Simulation summary

Formula & Case & Theory & Remark & Result \\
\hline
a-InGaZnO (In:Ga:Zn = 2:2:1) & In atom (bonded to 4 O at 2.02 to 2.12 Å), defect-free quenched configuration #4 & LAK on r2SCAN geometries & such values missed their lab check, which had only other elements; a learned potential made the glass & quadrupole coupling constant C_Q of ¹¹⁵In 236 MHz \\
Si vacancy defect near the (001) Si/HfO2 interface & 1.7 Å into the Si from interface 1, the upper (001) face of Si against HfO2, at a site bonded to 4 Si, Fermi level at the VBM of Si, against Si & HSE06 & one site in one model; includes a wider rearrangement of the stack; not converged with the cell's size; not checked against measurements & E_f (q = +2) 2.25 eV; E_f (q = +1) 2.30 eV \\